DFT results

formula	space group	case	theory	remark	result	observed
La2Ir2Ni	C2/m	Co-for-Ir substitution, substitution level 1/12	PET-OMat-S (machine-learned potential)	-	substitution energy 1.20 eV	-
ZnO	Pnma	(001) face, film 10.4 angstroms in thickness	HSE06	-	ionization energy 6.21 eV	ZnO (P63mc): ionisation energy = 7.82 eV (photothreshold)
ordered Ta0.875Nb0.125	I4/mmm	Zr-for-Ta substitution (site 1 of 3), Zr doping level: 7.14%	r²SCAN+rVV10+SOC	-	density of states within about 0.4 eV of the Fermi level 1.335 states/eV per atom	-
CrAsSe	P213	(001) face, film 6.0 angstroms in thickness	HSE06	-	net moment 1.00 μB/atom	-
CuCrO4	Cmcm	-	r²SCAN	-	net moment 0.17 μB/atom	-
Y6Cu2Zn3Ag	I4mm	-	r²SCAN	-	density 6.007 g/cm³; mean distance to the nearest neighbour 3.042 Å; mean distance from Zn to its 8 nearest neighbours 3.087 Å; mean distance from Ag to its 8 nearest neighbours 3.110 Å	-
NiAu4Cu3Sn4	Pmmm	neutral Sn-on-Cu antisite (site 3 of 3), 24-site supercell	WC	-	density of states within about 0.4 eV of the Fermi level 0.385 states/eV per atom	-
LiC6	P6/mmm	(10-10) face, film 11.2 angstroms in thickness	r²SCAN	-	work function 5.66 eV	-
SiO2	-	(10-11) slab, ≈14 Å thick, O → Se substitution at the outermost O sites	HISS	-	calculated band gap 3.01 eV	-
YCuOSe	P4/nmm	(100) face, film 9.6 angstroms in thickness	HSE06	-	mean distance to the nearest neighbour 2.283 Å; distance between the film's outermost nuclei 7.935 Å; shortest distance between two atoms 2.086 Å	-
Hf2MoPd	Fm-3m	-	LDA	doubtful: it includes the strain energy of another functional's geometry	energy of formation -0.43 eV/atom	-
Fe2Co3Ge	P-3m1	-	r²SCAN	doubtful	density of states within about 0.4 eV of the Fermi level 0.357 states/eV per atom; spin polarisation near the Fermi level -17.36 %	-
K2CdAsH	P21/m	-	DD-RSH-CAM	-	calculated widest gap near the Fermi level 2.053 eV; calculated gap between filled and empty levels 2.053 eV	-
CuPd7Ag10	P-1	close dopant pair	r²SCAN+SOC	-	density of states within about 0.4 eV of the Fermi level 0.330 states/eV per atom	-
GaB4As2P2Sb	P1	-	B3LYP	doubtful: it includes the strain energy of another functional's geometry	energy of mixing from GaB4P4Sb and GaB4As4Sb in the I-4 structure 3.867 meV/atom	-
MnFeGa	I4mm	(110) face, film 7.3 angstroms in thickness	GGA-PBEsol	doubtful: the cells may be in different spin or electronic states, so their differences needn't come from the stated change	largest spin moment on one atom 2.565 μB	-
MnCo3Al4	P4/mmm	(110) face, film 4.0 angstroms in thickness	PBEsol+DMFT	-	largest lasting moment of a d shell in the paramagnet 3.091 μB; largest instantaneous moment of a d shell 3.330 μB	-
β-Co	-	(111) face, film 10.0 angstroms in thickness	TM	-	density of states within about 0.2 eV of the Fermi level 0.977 states/eV per atom; spin polarisation near the Fermi level -70.62 %; largest spin moment on one atom 1.788 μB	-
BaMgCu2	R-3m	-	SevenNet-l3i5 (machine-learned potential)	-	elastic constant C44 9.76 GPa; Poisson's ratio (Hill average) 0.354; longitudinal speed of sound in a polycrystal 3.599 km/s; transverse speed of sound in a polycrystal 1.711 km/s; elastic Debye temperature 194.5 K	-
MoNi2	-	(001) slab, ≈11 Å thick, Ni → Pt substitution at the outermost Ni sites	GGA-PBEsol	-	work function 4.81 eV	-
orthorhombic CdSnO3	-	(100) face, film 8.4 angstroms in thickness	GGA-PBEsol	-	electron affinity 5.56 eV	-
CdZnSiO4	P2/m	-	SevenNet-0+D3(BJ) (machine-learned potential)	-	volume 10.1 Å³/atom	-
Ca2La2Ir	P2/m	Rh-for-Ir substitution, substitution level 1/6	MACE-MPA-0 (machine-learned potential)	-	substitution energy 0.08 eV	-
MnI4	P-1	neutral Mn interstitial, 30-atom cell	HSE06	-	net spin moment of the cell 25 μB; largest spin moment on one atom 4.389 μB	-